Simulation summary

Compound & Symmetry & Functional & Result \\
\hline
triclinic lanthanum zinc chromium oxide (La$_2$ZnCrO$_6$) & P-1 & r²SCAN+U & electrons per atom (filled shells, Cr 3d) 3.9; band centre from the valence band top (filled shells, Cr 3d) -2.92 eV; electrons per atom (filled shells, O 2p) 4.9; band centre from the valence band top (filled shells, O 2p) -2.61 eV \\
tetragonal Nb$_2$VMo$_3$ intermetallic & P4/mmm & r²SCAN & electrons per atom (filled shells, Nb 4d) 4.2; band centre from the Fermi level (filled shells, Nb 4d) -2.16 eV; electrons per atom (filled shells, V 3d) 3.8; band centre from the Fermi level (filled shells, V 3d) -1.52 eV; electrons per atom (filled shells, Mo 4d) 5.3; band centre from the Fermi level (filled shells, Mo 4d) -2.04 eV \\
Ag2HgSnSe2S2 & Fmm2 & r²SCAN+rVV10 & electrons per atom (filled shells, Sn 5p) 2.0; electrons per atom (filled shells, Se 4p) 4.7; band centre from the Fermi level (filled shells, Se 4p) -2.90 eV; electrons per atom (filled shells, S 3p) 4.8; band centre from the Fermi level (filled shells, S 3p) -3.35 eV \\
Na2SnGeBr6 & R3 & r²SCAN+rVV10 & electrons per atom (filled shells, Br 4p) 5.5; band centre from the valence band top (filled shells, Br 4p) -2.39 eV \\